## Cd5HgTe6 [C2], (100) surface, 13.8 Å film
HSE06 results
surface energy: 0.24 J m-2

## ZrIn2F6 [C2/m, monoclinic], (010) face, 15.5 Å thick layer
r2SCAN results
conduction band minimum below the vacuum level: 3.43 eV

## demicheleite-(Cl) (bismuth sulfochloride) [Pnma, orthorhombic], Sb on the S site (Sb_S), 12.5% Sb substitution
r²SCAN+D3(BJ) results
a-axis lattice constant: 7.539 Å
lattice parameter b: 4.009 Å
cell parameter along the c axis: 10.68 Å
average distance from the dopant site to its 3 nearest neighbors: 3.008 Å
volumetric strain based on volume per atom: 4.433 %

## ZrV2 [P63/mmc], (10-10) surface, 13.4 Å film
vdW-DF2 results
DOS within ~0.2 eV of E_F: 1.537 states/eV per atom

## NiV2TiSi2 [R-3m, rhombohedral]
optB88-vdW results
DOS within ~0.4 eV of E_F: 1.108 states/eV per atom

## ZrFe3B2 [P6/mmm], Cu substituting for Fe, 1 in 18
SOGGA results
DOS within ~0.4 eV of E_F: 0.816 states/eV per atom
electron spin polarization in an energy window around E_F: -37.78 %
M_tot per cell: 13.2 μB
maximum local spin moment: 1.127 μB

## TiRbSe2, film with its surfaces parallel to the (001) planes, ca. 8 Å thick, in the ordered crystal's own setting, outermost Se sites occupied by S
SCAN+rVV10 results
magnetization M: 0.25 Bohr magnetons per atom

## BaAg2Zn2 [Fmmm]
PBEsol results
DOS within ~0.4 eV of E_F: 0.494 states/eV per atom

## NiCoFe10 [P-1, triclinic]
HISS results
calculated band gap: 0.00 eV

## ZnKP [P6_3/mmc, hexagonal], (11-20) face, 4.0 Å thick layer
r2SCAN results
surface energy: 0.52 J m-2

## Zr3HfBa6O14 [Amm2, orthorhombic]
HSE06 results
calculated band gap: 4.76 eV

## Zn2HfSc [Fm-3m, cubic], (110) face, 4.6 Å thick layer
r²SCAN+SOC results
remark: doubtful: it includes the strain energy of another functional's geometry
surface energy: 1.50 J m-2

## NiMoTi2 [P4/mmm, tetragonal]
EAM (force field) results
mean atomic volume: 15.5 Å³/atom

## AlTlI4 [P2_1/c, monoclinic], neutral interstitial Cu (Cu_i), 24 atoms/cell
TASK results
M_tot per cell: 0.979 μB
maximum local spin moment: 0.138 μB

## AuAsO4 [I-4, tetragonal], neutral O self-interstitial (O_i), 48 atoms/cell
r²SCAN+rVV10 results
calculated maximum gap around the Fermi energy: 1.810 eV
calculated gap between the highest occupied and lowest unoccupied levels: 1.810 eV

## VMg2Br6 [C2/m, monoclinic], two-dimensional structure, 2L
PET-OMat-S+D3(BJ) (machine-learned potential) results
cleavage energy E_cl: 0.23 J m-2